hybrid DFT (HSE06) run on CuAu-ordered GaAlAs2 (space group P-4m2, #115), point defect Er_Ga, ordered alloy, chemical potentials referenced to the elemental phases (remark: the guest's 4f shell is frozen; not checked against measurements) finished: formation energy with the Fermi level at midgap = -0.47 eV, lowest-formation-energy charge state at midgap = 0.00 e, formation energy (charge 0, Fermi level at VBM) = -0.47 eV
rev-vdW-DF2 with HSE06 band edges run on In4AsP3 (space group P-43m, #215), point defect Ta_i, ordered alloy, chemical potentials referenced to the elemental phases (remark: a lower state may be missing; not checked against measurements) finished: formation energy with the Fermi level at midgap = 3.40 eV, lowest-formation-energy charge state at midgap = 2 e
rev-vdW-DF2 with HSE06 band edges run on zinc-blende GeSi, point defect Ag_i, atoms exchanged with reservoirs of the pure elements (remark: a lower state may be missing; not checked against measurements) finished: formation energy with the Fermi level at midgap = 2.42 eV, lowest-formation-energy charge state at midgap = 1 e
rev-vdW-DF2 with HSE06 band edges run on C-type Sc2O3, point defect As_O, atoms exchanged with reservoirs of the pure elements (remark: not checked against measurements) finished: formation energy with the Fermi level at midgap = 8.09 eV, lowest-formation-energy charge state at midgap = 1 e
rev-vdW-DF2 with HSE06 band edges run on diamond-cubic Ge, point defect O_i, atoms exchanged with reservoirs of the pure elements (remark: an unsure finite-size correction; a lower state may be missing; not checked against measurements) finished: formation energy with the Fermi level at midgap = -1.24 eV, lowest-formation-energy charge state at midgap = 0.00 e
hybrid DFT (HSE06) run on 4H-SiC, point defect Fe_C, Wyckoff site 2a, coordination number 4 with Si ligands, mean distance 1.89 Å, each chemical potential equal to the energy per atom of the pure element (remark: a hybrid suits this metal reservoir poorly; not checked against measurements) finished: formation energy with the Fermi level at midgap = 5.67 eV, lowest-formation-energy charge state at midgap = 1 e, formation energy (charge +3, Fermi level at VBM) = 2.61 eV, formation energy (charge +2, Fermi level at VBM) = 2.96 eV, formation energy (charge +1, Fermi level at VBM) = 4.10 eV, formation energy (charge 0, Fermi level at VBM) = 5.99 eV
hybrid DFT (HSE06) run on rhombohedral YOF, point defect Ru_i, atoms exchanged with reservoirs of the pure elements (remark: a lower state may be missing; a hybrid suits this metal reservoir poorly; not checked against measurements) finished: formation energy with the Fermi level at midgap = 4.31 eV, lowest-formation-energy charge state at midgap = 2 e, formation energy (charge +4, Fermi level at VBM) = -4.89 eV, formation energy (charge +3, Fermi level at VBM) = -4.29 eV, formation energy (charge +2, Fermi level at VBM) = -2.32 eV, formation energy (charge +1, Fermi level at VBM) = 1.69 eV
hybrid DFT (HSE06) run on zinc-blende InSb, point defect Y_In, atoms exchanged with reservoirs of the pure elements (remark: an unsure finite-size correction; a hybrid suits this metal reservoir poorly; not checked against measurements) finished: formation energy with the Fermi level at midgap = -0.66 eV, lowest-formation-energy charge state at midgap = 0.00 e, formation energy (charge 0, Fermi level at VBM) = -0.66 eV
hybrid DFT (HSE06) run on rhombohedral Sb2Te3 (space group R-3m), Ti on Sb's site, with the pure elements as reservoirs (remark: an unsure finite-size correction; a hybrid suits this metal reservoir poorly; not checked against measurements) finished: formation energy with the Fermi level at midgap = -1.89 eV, lowest-formation-energy charge state at midgap = 0.00 e, formation energy (charge 0, Fermi level at VBM) = -1.89 eV
rev-vdW-DF2 with HSE06 band edges run on wurtzite AlN, point defect Zn_i, atoms exchanged with reservoirs of the pure elements (remark: a lower state may be missing; not checked against measurements) finished: formation energy with the Fermi level at midgap = 6.36 eV, lowest-formation-energy charge state at midgap = 2 e
hybrid DFT (HSE06) run on LiNbO3-type LiTaO3, point defect W_Li, atoms exchanged with reservoirs of the pure elements (remark: an unsure finite-size correction; a hybrid suits this metal reservoir poorly; not checked against measurements) finished: formation energy with the Fermi level at midgap = 0.09 eV, lowest-formation-energy charge state at midgap = 5 e, formation energy (charge +5, Fermi level at VBM) = -13.63 eV
r²SCAN with HSE06 band edges run on rutile TiO2 (space group P42/mnm, #136), point defect N_O, atoms exchanged with reservoirs of the pure elements (remark: not checked against measurements) finished: formation energy with the Fermi level at midgap = 4.56 eV, lowest-formation-energy charge state at midgap = -1 e
r²SCAN with HSE06 band edges run on tetragonal BaTiO3, point defect As_i, atoms exchanged with reservoirs of the pure elements (remark: the perfect host is probably unstable at 0 K; a lower state may be missing; not checked against measurements) finished: formation energy with the Fermi level at midgap = 3.46 eV, lowest-formation-energy charge state at midgap = 3 e
r²SCAN+rVV10 with HSE06 band edges run on trigonal Te, point defect F_i, atoms exchanged with reservoirs of the pure elements (remark: an unsure finite-size correction; a lower state may be missing; not checked against measurements) finished: formation energy with the Fermi level at midgap = -1.68 eV, lowest-formation-energy charge state at midgap = 1 e
hybrid DFT (HSE06) run on hexagonal MoTe2, point defect F_i, atoms exchanged with reservoirs of the pure elements (remark: a lower state may be missing; not checked against measurements) finished: formation energy with the Fermi level at midgap = -1.62 eV, lowest-formation-energy charge state at midgap = -1 e, formation energy (charge +1, Fermi level at VBM) = -1.43 eV, formation energy (charge -1, Fermi level at VBM) = -1.01 eV
hybrid DFT (HSE06) run on MgAl2O4 spinel, point defect Cu_Mg, atoms exchanged with reservoirs of the pure elements (remark: not checked against measurements) finished: formation energy with the Fermi level at midgap = 4.72 eV, lowest-formation-energy charge state at midgap = 0.00 e, formation energy (charge +1, Fermi level at VBM) = 3.77 eV, formation energy (charge 0, Fermi level at VBM) = 4.72 eV, formation energy (charge -1, Fermi level at VBM) = 8.83 eV